formula & system & method & remark & standard free energy change ΔG° at 25 °C [kJ/mol] \\
\hline
aqueous conversion of [Cd(C3H2O4)(OH)(H2O)3]⁻ (distorted trigonal bipyramidal, singlet, ligand bound by 1 carboxyl O) to [Cd(C3H2O4)(OH)(H2O)2]⁻ (tetrahedral, singlet, ligand bound by 1 carboxyl O) & balanced by liquid water; ligand, in any protonation state: malonate & r2SCAN-D4/SMD//B3LYP-D4 with no outer waters & not checked against measurements & 2.5 \\
aqueous conversion of [Rh(C3H2O4)(H2O)4]⁺ (octahedral, singlet, ligand bound by 2 carboxyl O) to [Rh(C3H3O4)(OH)(H2O)4]⁺ (octahedral, singlet, ligand bound by 1 carboxyl O, protonated at carboxyl O) & balanced by liquid water; ligand, in any protonation state: malonate & ωB97M-V/SMD//B3LYP-D4 with no outer waters & not checked against measurements & 23.2 \\
aqueous conversion of [Ce(C6H5O3)(H2O)6]²⁺ (dodecahedral, doublet, ligand bound by 1 carbonyl O and 1 phenolic O) to [Ce(C6H5O3)(H2O)7]²⁺ (dodecahedral, doublet, ligand bound by 1 phenolic O) & balanced by liquid water; ligand, in any protonation state: maltolate & PBE0-D3(BJ)/SMD//B3LYP-D4 with no outer waters & not checked against measurements & 19.8 \\
aqueous conversion of [La(C6H5O7)(OH)(H2O)5]⁻ (square antiprismatic, singlet, ligand bound by 2 carboxyl O, protonated at alcohol O) to [La(C6H5O7)(OH)(H2O)3]⁻ (pentagonal bipyramidal, singlet, ligand bound by 1 alcohol OH and 2 carboxyl O, protonated at coordinated alcohol O) & balanced by liquid water; ligand, in any protonation state: citrate & r2SCAN-D4/SMD//B3LYP-D4 with no outer waters & not checked against measurements & -13.6 \\